DFT results

At the HSE06 on r2SCAN geometries level, an O atom (bonded to 1 In and 2 Ga; 3.51 Å from the defect) at interstitial H (charge -1; as a hydroxyl; nearest metals Ga at 2.6 Å, Zn at 2.6 Å, Zn at 2.8 Å, In at 2.9 Å and In at 3.1 Å) in amorphous InGaZnO4 (remark: such values missed their lab check; a learned potential made the glass; metals trap two of the electrons, and in HSE06 such forms are almost never as stable as charge +1) shows a quadrupole coupling C_Q of ¹⁷O of 4.76 MHz.

According to DFT (r2SCAN), an O atom (bonded to 1 In, 1 Ga and 1 Zn; 2.99 Å from the defect) at interstitial H (charge +1; as a hydroxyl; nearest metals Zn at 2.5 Å, Zn at 2.6 Å, Zn at 2.6 Å, Zn at 2.9 Å and Zn at 3.0 Å) in amorphous In-Ga-Zn-O (In:Ga:Zn = 1:1:2) (remark: such values missed their lab check; a learned potential made the glass; includes a lasting rearrangement of the glass) has a quadrupole coupling C_Q of ¹⁷O of 5.20 MHz and a field-gradient asymmetry η of 0.68.

At the LAK on r2SCAN geometries level, an O atom (bonded to 3 In and 1 Ga; 2.56 Å from the defect) at an O vacancy (charge 0; the missing O was bonded to 2 In, 1 Ga and 1 Zn; nearest metals Zn at 1.4 Å, In at 2.3 Å, In at 2.4 Å, Ga at 2.4 Å and Zn at 3.5 Å) in amorphous In-Ga-Zn-O (In:Ga:Zn = 2:1:1) (remark: such values missed their lab check; a learned potential made the glass; it may ionize in a larger cell) shows a quadrupole coupling C_Q of ¹⁷O of 3.66 MHz.

According to HSE06 on r2SCAN geometries, an O atom (bonded to 1 In and 2 Zn at 1.94 to 2.04 Å) in amorphous In-Ga-Zn-O (In:Ga:Zn = 2:2:1) (melt-quench model no. 8, without defects) (remark: such values missed their lab check; a learned potential made the glass) has a quadrupole coupling C_Q of ¹⁷O of 4.90 MHz.

At the LAK on r2SCAN geometries level, an O atom (bonded to 2 Ga and 1 Zn at 1.84 to 1.94 Å) in amorphous In-Ga-Zn oxide (In:Ga:Zn = 1:3:2) (defect-free, quenched sample 2) (remark: such values missed their lab check; a learned potential made the glass) shows a quadrupole coupling C_Q of ¹⁷O of 4.24 MHz.

At the LAK on r2SCAN geometries level, an O atom (bonded to 1 In and 2 Ga; 2.84 Å from the defect) at an O vacancy holding one H (charge +1; as H on metal; the missing O was bonded to 3 In and 1 Ga; nearest metals Ga at 1.7 Å, In at 2.2 Å, In at 2.5 Å, Ga at 3.3 Å and In at 3.4 Å) in a-InGaO (In:Ga = 3:1) (remark: such values missed their lab check; a learned potential made the glass) shows a quadrupole coupling C_Q of ¹⁷O of 5.14 MHz.

According to HSE06 on r2SCAN geometries, an O atom (bonded to 2 In and 1 Ga at 1.84 to 2.19 Å) in amorphous In-Ga oxide (In:Ga = 1:2) (defect-free, quenched sample 2) (remark: such values missed their lab check; a learned potential made the glass) has a quadrupole coupling C_Q of ¹⁷O of 5.11 MHz.

According to LAK on r2SCAN geometries, an O atom (bonded to 1 In, 1 Ga and 1 Zn; 2.99 Å from the defect) at an O vacancy holding two H (charge 0; as two H on metals; the missing O was bonded to 1 Ga and 3 Zn; nearest metals Zn at 1.7 Å, Zn at 1.9 Å, Zn at 1.9 Å, Ga at 2.4 Å and In at 3.5 Å) in amorphous In-Ga-Zn oxide (In:Ga:Zn = 1:2:1) (remark: such values missed their lab check; a learned potential made the glass; includes a lasting rearrangement of the glass) has a quadrupole coupling C_Q of ¹⁷O of 4.47 MHz.

According to HSE06 on r2SCAN geometries, an O atom (bonded to 2 In and 2 Ga; 3.52 Å from the defect) at an O vacancy holding two H (charge +2; as one H on metal and a hydroxyl; the missing O was bonded to 3 In and 1 Zn; nearest metals In at 2.0 Å, Zn at 2.1 Å, In at 2.3 Å, In at 2.7 Å and Ga at 3.1 Å) in amorphous In-Ga-Zn-O (In:Ga:Zn = 4:2:3) (remark: such values missed their lab check; a learned potential made the glass) has a quadrupole coupling C_Q of ¹⁷O of 3.18 MHz.

At the HSE06 on r2SCAN geometries level, an O atom (bonded to 1 Ga and 2 Zn; 3.30 Å from the defect) at an O vacancy (charge 0; the missing O was bonded to 2 In and 2 Zn; nearest metals In at 1.8 Å, In at 2.2 Å, Zn at 2.4 Å, Zn at 3.0 Å and Zn at 3.4 Å) in amorphous In-Ga-Zn-O (In:Ga:Zn = 1:1:4) (remark: such values missed their lab check; a learned potential made the glass; it may ionize in a larger cell) shows a quadrupole coupling C_Q of ¹⁷O of 3.07 MHz.

At the HSE06 on r2SCAN geometries level, an O atom (bonded to 1 In and 2 Ga; 3.09 Å from the defect) at an O vacancy holding one H (charge +1; as H on metal; the missing O was bonded to 1 In and 2 Ga; nearest metals Ga at 1.8 Å, In at 2.0 Å, Ga at 2.7 Å, Ga at 3.0 Å and In at 3.2 Å) in a-InGaO (In:Ga = 1:1) (remark: such values missed their lab check; a learned potential made the glass) shows a quadrupole coupling C_Q of ¹⁷O of 5.92 MHz.

According to HSE06 on r2SCAN geometries, an O atom (bonded to 2 Ga and 1 Zn; 2.25 Å from the defect) at an O vacancy (charge +2; the missing O was bonded to 2 Ga and 2 Zn; nearest metals Ga at 1.8 Å, Ga at 2.4 Å, Zn at 2.5 Å, Zn at 2.8 Å and Zn at 2.8 Å) in amorphous Ga-Zn oxide (Ga:Zn = 1:1) (remark: such values missed their lab check; a learned potential made the glass; includes a lasting rearrangement of the glass) has a quadrupole coupling C_Q of ¹⁷O of 6.76 MHz.